Calculated properties

| Compound | Space group | System | Functional | Remark | Result | experiment |
|---|---|---|---|---|---|---|
| KOsF6 (potassium hexafluoroosmate(V)) | R-3, No. 148 | - | DFT (r2SCAN) | - | main component V_zz of the EFG tensor at Os -3.29 ×10²¹ V/m²; EFG asymmetry (Os) 0.00 | - |
| CsH6LiOs | Cm, No. 8 | 189Os Mössbauer spectrum | DFT (r2SCAN) | - | eQV_zz(Os) 28.51 mm/s; main component V_zz of the EFG tensor at Os 40.0 ×10²¹ V/m²; EFG asymmetry (Os) 0.07 | - |
| Mg3PtY | P2_1/m, No. 11 | - | DFT (r2SCAN) | - | main component V_zz of the EFG tensor at Pt 22.6 ×10²¹ V/m²; EFG asymmetry (Pt) 0.77 | - |
| Au2Pt | P-3m1, No. 164 | - | DFT (r2SCAN) | - | main component V_zz of the EFG tensor at Pt -3.56 ×10²¹ V/m²; EFG asymmetry (Pt) 0.00; main component V_zz of the EFG tensor at Au -2.28 ×10²¹ V/m²; EFG asymmetry (Au) 0.00; Au quadrupolar coupling constant C_Q (absolute value) 30.1 MHz; highest Au NQR frequency 15.1 MHz | - |
| F6NbV | P-1, No. 2 | - | GW (G0W0 from r2SCAN) | - | calculated smallest valence-to-conduction band separation at the same k-point 0.97 eV; calculated E_g^SOC 0.93 eV; energy separation between the spin-up and spin-down valence band maxima 6.70 eV; QP renormalization factor Z_VBM 0.45; renormalisation factor Z at the conduction-band minimum 0.44 | - |
| B36CCa3Si9 | R3m, No. 160 | neutral V_Si center, under Si-rich growth conditions, 3a site at x = 0, y = 0, z = 0.71 | DFT (r2SCAN) | ends as B on Si's site beside a vacancy of B | total moment difference (final − initial) 0.0 μB | - |
| Hf5IrZn4 | P4/mmm | 193Ir Mössbauer spectrum | DFT (r2SCAN) | - | Mössbauer quadrupole splitting of iridium -2.92 mm/s; main component V_zz of the EFG tensor at Ir -19.0 ×10²¹ V/m²; EFG asymmetry (Ir) 0.00 | - |
| In2Te3 (indium sesquitelluride) | Imm2, No. 44 | - | MS2 | - | E_form -0.29 eV/atom | In2Te3 (β, F-43m): formation enthalpy -199 kJ/mol |
| Ba2As6O11 | P1 | - | DFT (r2SCAN) | - | rms displacement u_rms of O along [100] at T = 298 K 0.136 Å; rms vibrational amplitude of O in the b direction at 298 K 0.147 Å; r.m.s. amplitude of thermal vibration of O along the c-axis at T = 298 K 0.158 Å | - |
| Al4PdPtY2 | Amm2, No. 38 | - | DFT (r2SCAN) | - | main component V_zz of the EFG tensor at Pt 13.6 ×10²¹ V/m²; EFG asymmetry (Pt) 0.02 | - |
| Ba2Ni2Zn | C2/m, No. 12 | - | r2SCAN+rVV10 | - | shortest Ni–Zn distance 2.46 Å; shortest Ba–Ni distance 2.85 Å | - |
| tetragonal scheelite bismuth orthovanadate | I4_1/a, No. 88 | r2SCAN-optimized structure | G0W0 from r2SCAN | - | calculated smallest valence-to-conduction band separation at the same k-point 3.38 eV | - |